| Crystal | Symmetry | Case | Method | Remark | Result |
|---|---|---|---|---|---|
| SnCl<sub>4</sub> on clean C54-TiSi<sub>2</sub>(001) | - | molecular adsorbate, areal density 0.64 nm⁻² | r2SCAN+rVV10 | partly dissociated, with a bond stretched by over 18%; the thin slab distorts; the surface is metastable, as it has a lower form; at best metastable, as a reacted form is lower in r2SCAN+rVV10 | shortest bond length between an Cl atom of the adsorbate and an Ti atom of the surface 2.37 Å; largest change in Sn-Cl bond length on adsorption 0.583 Å |
| an O vacancy near the interface of amorphous Al2O3 on amorphous InGa3Zn2O8 | - | 2.6 Å into the amorphous InGa3Zn2O8 from interface 1, total charge +1, reaction: H in the O vacancy → the vacancy + H on a nearby anion | HSE06 + transition-state theory with a kT/h prefactor | one path at one site in one model; not checked against measurements | log10 of the ZPE-corrected forward rate constant in s⁻¹ at 125 °C 2.0; log10 of the ZPE-corrected forward rate constant in s⁻¹ at 400 °C 6.7 |
| amorphous indium gallium zinc oxide with an atomic ratio of In:Ga:Zn = 2:1:3 | - | O atom (bonded to 2 In and 1 Ga; 3.51 Å from the defect) at an O vacancy holding one H (charge -1; as H on metal; the missing O was bonded to 1 In, 2 Ga and 1 Zn; nearest metals Ga at 1.3 Å, In at 1.7 Å, Zn at 2.7 Å, Ga at 3.1 Å and Zn at 3.3 Å) | LAK on r2SCAN geometries | such values missed their lab check; a learned potential made the glass; metals trap two of the electrons, and in HSE06 such forms are almost never as stable as charge +1 | oxygen-17 quadrupolar coupling C_Q 3.87 MHz |
| Si dangling bond (backed by three N) near the interface of SiO2 on Si3N4 | - | in the amorphous Si<sub>3</sub>N<sub>4</sub>, 6.8 Å away from interface 1 | HSE06 | one site in one model; this method missed its lab check | isotropic hyperfine coupling constant A<sub>iso</sub> of the 29Si nucleus with the most spin density, charge state 0 -978.0 MHz |
| Si(100)-(2×1), with one H on each dimer atom | - | reaction Si-H* + SiH3(NSi2H6) → Si-NSi2H6* + SiH4, 1.18 nm² cell | r2SCAN+rVV10 | this method missed its lab check on barriers; the saddle covers only part of the step | ΔE‡ (from the adsorbed state) 1.67 eV; apparent activation energy relative to the separated reactants 1.25 eV |
| the transition state of the gas-phase ligand exchange WF6 + AlH3 → WHF5 + AlH2F | - | singlet path, step 1 of 2 | ωB97X-D3(BJ) | - | r_Al–F (bond formed during the reaction) 2.01 Å; MBO of the Al–F bond that forms in the reaction 0.30 |
| gas-phase reaction P(iPr)Cl2 → PCl2 + iPr | - | - | ωB97M-V//PBE0-D3(BJ) | - | bond dissociation energy at 298 K (as an enthalpy) 280.5 kJ/mol; Δ<sub>r</sub>G (298 K, 1 bar) 223 kJ/mol; Δ<sub>r</sub>G (500 K, 1 bar) 184 kJ/mol; Δ<sub>r</sub>G (700 K, 1 bar) 146 kJ/mol |
| wurtzite-type AlN with gadolinium substituted on 8.33% of the cation sites | - | (0001) film with ε<sub>xx</sub> = ε<sub>yy</sub> = 0% in the film plane, one Al<sub>44</sub>Gd<sub>4</sub>N<sub>48</sub> SQS supercell, all dipoles reversed together via the layered hexagonal structure | LDA | not checked against measurements | energy barrier to polarisation reversal, ΔE<sub>b</sub> 392.9 meV per formula unit; end-point energy difference of the switching path (final minus initial) at fixed dopant arrangement 0.6 meV per formula unit |
| bare CuO(111) | - | ligand transfer O* + NbF5 → O-NbF4* + F*, which hands F to a top Cu atom (originally bonded to 3 O), 1.39 nm² cell | transition-state theory on RPBE//r2SCAN+rVV10 | not checked against measurements; a higher saddle may lie on the way; its electronic state is in doubt; r2SCAN+rVV10 distorts this crystal's cell | log10 k<sub>ads</sub>→TS (s⁻¹) at 150 °C, adsorbed state as reactant 3.1; log10 k<sub>ads</sub>→TS (s⁻¹) at 250 °C, adsorbed state as reactant 4.8; log10 k<sub>ads</sub>→TS (s⁻¹) at 350 °C, adsorbed state as reactant 6.0 |
| alpha-quartz SiO2 | P3221 | Sn on Si's site next to a vacancy of O, charge -1, spin 1/2, about C1 symmetry, nucleus: O with 2 Si at 1.61 to 1.62 Å, 3.35 Å from the atom with the most spin | r2SCAN on HSE06 geometries | in a test radical the isotropic part was over 25% off the all-electron value | ¹⁷O isotropic hyperfine coupling constant -17.6 MHz; electron–nuclear dipolar coupling constant T for ¹⁷O (A∥ = A<sub>iso</sub> + 2T) -1.58 MHz |
| intermediate in the aqueous cleavage of the Si-H bond of SiH(SiH3)2-H (a cluster model of silicon) by water (helped by F⁻) | - | 3 further explicit waters, etchant at 1 mol/L, associative path; at this point: adduct | B3LYP-D4/C-PCM | - | length of the Si–H bond to the leaving group 1.595 Å; silicon–oxygen distance in the new bond 1.912 Å; entering group–reaction centre–leaving group bond angle 178 ° |
| β-Si<sub>3</sub>N<sub>4</sub> (0001) with surface densities of 6.0 nm⁻² for NH<sub>2</sub> and 6.0 nm⁻² for NH | - | Al atom (in C2H6Al; bonded to 2 C, and to 3 N of the surface) of the adsorbed product of the step N-H* + AlMe3 → N-AlMe2* + CH4, 0.67 nm⁻² coverage | r2SCAN+rVV10 | the product may have lower forms | min. Al-C bond distance 2.00 Å; d<sub>max</sub>(Al–C) 2.01 Å; shortest Al–N bond length to the surface 1.90 Å; d<sub>max</sub>(Al–N) to the surface 2.30 Å; height along the surface normal, measured from the adsorbate-free slab's topmost heavy atom 0.3 Å |
| orthorhombic K<sub>3</sub>Hg<sub>11</sub> | Immm, orthorhombic | r2SCAN-optimized geometry with lattice parameters a < b < c | LAK + Boltzmann transport with a constant mean free path | not checked against measurements | relative resistivity change in a transverse magnetic field (orbital effect, averaged over three axes, B times mean free path of 100 T nm) 6.6 %; relative resistivity change in a transverse magnetic field (orbital effect, averaged over three axes, B times mean free path of 1000 T nm) 120 %; longitudinal Lorentz-force magnetoresistance Δρ/ρ<sub>0</sub> (three-axis mean, B × mean free path = 100 T nm) 3.9 %; longitudinal Lorentz-force magnetoresistance Δρ/ρ<sub>0</sub> (three-axis mean, B × mean free path = 1000 T nm) 47 % |
| surface reaction MoCl<sub>4</sub>_ads → MoCl<sub>3</sub>_ads + Cl_ads on Mo(110) with 5.3 × 10¹⁴ cm⁻² of preadsorbed Cl | - | lateral cell area: 1.12 nm² | r2SCAN+rVV10//rev-vdW-DF2 | the same calculation in rev-vdW-DF2 missed its lab check on clean surfaces' barriers; the layer rearranges into a higher form than its reference, and a lower one may exist; further bonds break past the saddle | E<sub>a</sub>,app (from the gas-phase reactant) -3.61 eV; transition-state energy relative to that on the clean surface, both referenced to the gas phase 2.12 eV |
| amorphous HfO<sub>2</sub> with 6.7 OH groups/nm² | - | surface Hf atom (bonded to 6 O, and to O of the adsorbate; 3.2 Å below the adsorbate-free surface's top heavy atom) beside intact adsorbed SiMe3(OEt), 0.84 nm⁻² coverage | r2SCAN on r2SCAN+rVV10 geometries | one small patch, and a learned potential made the glass | ground-state QTAIM charge of Hf 2.64 e; atoms-in-molecules (AIM) charge on Hf with the core vacancy present and its charge counted 2.79 e |
| the gas-phase dissociative ionization e⁻ + GeCl3(OEt) → GeCl2(OEt) + Cl⁺ + 2 e⁻ | - | - | PBE0-D3(BJ)//ωB97X-D3(BJ) | not checked against measurements | reaction threshold energy from thermochemistry at 0 K 16.79 eV |